Crystal; Functional; Calculated band-gap energy [eV]
alluaudite-type NaCdIn2P3O12; HSE06 hybrid DFT; 5.18